compound, symmetry, system, method, remark, result
NY3Zn, Pnma, "Cu_Zn defect, on 1 of 8 sublattice sites", r2SCAN, "doubtful: the average over energy may be far from the value at the Fermi level itself, and can even change the other way", density of states within about 0.4 eV of the Fermi energy 0.372 states/eV per atom
Ta4V3Rh, P4/mmm, "W substituting for Ta, 1 in 16", r2SCAN+SOC, -, density of states within about 0.4 eV of the Fermi energy 1.017 states/eV per atom
Ag6Al5, Cm, -, r2SCAN+SOC, -, density of states within about 0.4 eV of the Fermi energy 0.301 states/eV per atom
Au4Ga3Sn3, P3m1, "Cd substituting for Ga (site 1 of 3), 16.7% Cd", LDA, -, density of states within about 0.4 eV of the Fermi energy 0.340 states/eV per atom
Al3Cu2PtZr3, P31m, -, LDA, -, density of states within about 0.4 eV of the Fermi energy 0.571 states/eV per atom
SiTaTi, P31m, "Sb_Si defect (6-fold site), on 1 of 9 sublattice sites", optB86b-vdW, "doubtful: the average over energy may be far from the value at the Fermi level itself, and can even change the other way", density of states within about 0.4 eV of the Fermi energy 0.798 states/eV per atom
C5OZr6, C2/m, "neutral V_Zr defect (site 1 of 2), 36-atom simulation cell", LDA, -, density of states within about 0.4 eV of the Fermi energy 0.229 states/eV per atom
In7Y, Fm-3m, "Tl_In defect (next to 10 In and 2 Y), on 1 of 28 sublattice sites", r2SCAN, -, density of states within about 0.4 eV of the Fermi energy 0.462 states/eV per atom
HfInPd2, P4/mmm, "Ag_In defect, 10% Ag-doped, at a (001) biaxial strain of +1.6% (ordered structure's axes)", rev-vdW-DF2, -, density of states within about 0.4 eV of the Fermi energy 0.516 states/eV per atom
Cu11Sb3, Pm, "Co substituting for Cu (site 6 of 6), 1 in 22", r2SCAN+rVV10, -, density of states within about 0.4 eV of the Fermi energy 0.253 states/eV per atom; spin polarization near the Fermi level -8.12 %; maximum local spin moment 1.762 Bohr magnetons
Fe4Si3Ti, P4/mmm, "neutral Si_Ti defect, 32-atom simulation cell", PBEsol, -, density of states within about 0.4 eV of the Fermi energy 0.426 states/eV per atom
Mn4V3W, Pmmm, "Fe_Mn defect (next to 6 Mn, 6 V and 2 W), on 1 of 16 sublattice sites", PBEsol, -, density of states within about 0.4 eV of the Fermi energy 0.834 states/eV per atom; spin polarization near the Fermi level 6.27 %; M_tot per cell 0.926 Bohr magnetons; maximum local spin moment 0.841 Bohr magnetons
Au6Ba2MgSi, R-3m, "In_Au defect, on 1 of 18 sublattice sites", HSE06, -, density of states within about 0.4 eV of the Fermi energy 0.370 states/eV per atom
C8Hf7Ti, C2/m, "Zr_Hf defect (site 4 of 4), on 1 of 14 sublattice sites", r2SCAN, -, density of states within about 0.4 eV of the Fermi energy 0.130 states/eV per atom
InPd3Sn4Sr2, P-4m2, "neutral In_i defect, 30-atom simulation cell", BEEF-vdW, -, density of states within about 0.4 eV of the Fermi energy 0.372 states/eV per atom
PW, P-6m2, -, r2SCAN, -, density of states within about 0.4 eV of the Fermi energy 0.382 states/eV per atom
Au4CaPd2, I4/mmm, -, PBEsol, -, density of states within about 0.4 eV of the Fermi energy 0.385 states/eV per atom; arithmetic mean of the Voigt and Reuss shear moduli 40.56 GPa; VRH Young's modulus 110.7 GPa; C11 179.9 GPa; C12 132.9 GPa; C13 94.48 GPa
Pd5Se2, P-1, "S_Se defect, on 1 of 8 sublattice sites", PBEsol, -, density of states within about 0.4 eV of the Fermi energy 0.638 states/eV per atom
GaInPt4Sn6Sr4, P1, -, EV93, -, density of states within about 0.4 eV of the Fermi energy 0.355 states/eV per atom
Ni5Cu3In4, P2/m, "neutral Cu vacancy (next to 4 In and 8 Ni), 24-atom cell", PBEsol, -, density of states within about 0.4 eV of the Fermi energy 0.533 states/eV per atom
NbRuNiAl, F-43m, -, BEEF-vdW, -, density of states within about 0.4 eV of the Fermi energy 0.958 states/eV per atom
Ta5Cu4Ge4, P-1, "neutral Ta-on-Cu antisite, 26-atom cell", HSE06, -, density of states within about 0.4 eV of the Fermi energy 0.277 states/eV per atom
Sn3Ge7, Imm2, -, SOGGA, -, density of states within about 0.4 eV of the Fermi energy 0.106 states/eV per atom
Co5Ni6Pd, Cmmm, -, r2SCAN+rVV10, -, density of states within about 0.4 eV of the Fermi energy 0.872 states/eV per atom; spin polarization near the Fermi level -69.54 %; maximum local spin moment 2.078 Bohr magnetons